Calculated properties

We ran r2SCAN on HSE06 geometries on Ge on Zr's site next to Si on Zr's site in monoclinic ZrO2 (P21/c) (charge +1, spin 1/2, about C1 symmetry, nucleus: Zr with 7 O at 2.04 to 2.29 Å, 2.19 Å from the atom with the most spin) and found that its quadrupole interaction constant eQV_zz/h for zirconium-91 is -29.7 MHz and its net unpaired spin inside the atomic Voronoi polyhedron is -0.003 electrons.